DFT results

Calculations on a Zn atom (bonded to 4 O at 1.93 to 2.04 Å) in InGaZnO4 (amorphous, low density, 5.24 g/cm³) (defect-free, quenched sample 4) with r2SCAN with semicore states (remark: such values missed their lab check; a learned potential made the glass) yield a QCC C_Q for Zn-67 of 17.4 MHz. With HSE06 on r2SCAN geometries, we obtain for a Zn atom (bonded to 5 O; 2.89 Å from the defect) at interstitial H (charge -1; as a hydroxyl; nearest metals Zn at 2.3 Å, Zn at 2.4 Å, Zn at 2.5 Å, Zn at 2.7 Å and Zn at 2.9 Å) in amorphous In-Zn oxide (In:Zn = 1:3) (remark: such values missed their lab check; a learned potential made the glass; it may ionize in a larger cell; metals trap two of the electrons, and in HSE06 such forms are almost never as stable as charge +1; includes a lasting rearrangement of the glass) a QCC C_Q for Zn-67 of 24.6 MHz. With LAK on r2SCAN geometries, we obtain for a Zn atom (bonded to 4 O; 3.76 Å from the defect) at interstitial H (charge -1; as H on metal; nearest metals Zn at 1.6 Å, Zn at 1.7 Å, Zn at 2.7 Å, Zn at 2.8 Å and In at 2.8 Å) in amorphous indium-zinc oxide (1:5 In:Zn) (remark: such values missed their lab check; a learned potential made the glass; usually not the lowest form at this charge) a QCC C_Q for Zn-67 of -28.7 MHz. With HSE06 on r2SCAN geometries, we obtain for a Zn atom (bonded to 4 O at 1.97 to 2.03 Å) in amorphous gallium-zinc oxide (1:1 Ga:Zn) (defect-free, quenched sample 2) (remark: such values missed their lab check; a learned potential made the glass) a QCC C_Q for Zn-67 of 11.0 MHz. Calculations on a Zn atom (bonded to 4 O; to 5 O without the defect; 3.99 Å from the defect) at an O vacancy holding one H (charge -1; as H on metal; the missing O was bonded to 2 In and 2 Zn; nearest metals Zn at 1.6 Å, In at 1.9 Å, Zn at 2.3 Å, In at 2.8 Å and Zn at 3.5 Å) in amorphous In-Ga-Zn oxide (In:Ga:Zn = 1:1:2) with LAK on r2SCAN geometries (remark: such values missed their lab check; a learned potential made the glass; metals trap two of the electrons, and in HSE06 such forms are almost never as stable as charge +1; the sign means little, as η is near 1) yield a QCC C_Q for Zn-67 of 11.4 MHz. Calculations on a Zn atom (bonded to 4 O at 1.89 to 2.09 Å) in amorphous multicomponent oxide with In, Ga and Zn cations in a mole ratio of 1:3:2 (defect-free, quenched sample 4) with HSE06 on r2SCAN geometries (remark: such values missed their lab check; a learned potential made the glass) yield a QCC C_Q for Zn-67 of 23.0 MHz. With DFT-r2SCAN, we obtain for a Zn atom (bonded to 4 O; 3.61 Å from the defect) at an O vacancy (charge 0; the missing O was bonded to 1 Ga and 3 Zn; nearest metals Zn at 1.5 Å, Zn at 1.6 Å, Zn at 1.9 Å, Ga at 2.6 Å and Zn at 3.1 Å) in amorphous multicomponent oxide with In, Ga and Zn cations in a mole ratio of 1:3:6 (remark: such values missed their lab check; a learned potential made the glass; includes a lasting rearrangement of the glass) a QCC C_Q for Zn-67 of 28.9 MHz and a quadrupolar asymmetry of 0.58. With DFT-r2SCAN, we obtain for a Zn atom (bonded to 5 O at 1.96 to 2.19 Å) in amorphous multicomponent oxide with In, Ga and Zn cations in a mole ratio of 1:2:1 (defect-free, quenched sample 2) (remark: such values missed their lab check; a learned potential made the glass) a QCC C_Q for Zn-67 of -22.8 MHz and a quadrupolar asymmetry of 0.44. Calculations on a Zn atom (bonded to 4 O at 1.96 to 2.06 Å) in amorphous multicomponent oxide with In, Ga and Zn cations in a mole ratio of 2:1:1 (defect-free, quenched sample 5) with LAK on r2SCAN geometries (remark: such values missed their lab check; a learned potential made the glass) yield a QCC C_Q for Zn-67 of -12.6 MHz. Calculations on a Zn atom (bonded to 3 O; to 4 O without the defect; 3.74 Å from the defect) at interstitial H (charge -1; as a hydroxyl; nearest metals Ga at 2.5 Å, In at 2.5 Å, In at 2.6 Å, In at 2.7 Å and Zn at 2.8 Å) in amorphous In-Ga-Zn oxide (In:Ga:Zn = 1:1:4) with LAK on r2SCAN geometries (remark: such values missed their lab check; a learned potential made the glass; it may ionize in a larger cell; metals trap two of the electrons, and in HSE06 such forms are almost never as stable as charge +1; includes a lasting rearrangement of the glass) yield a QCC C_Q for Zn-67 of 54.1 MHz.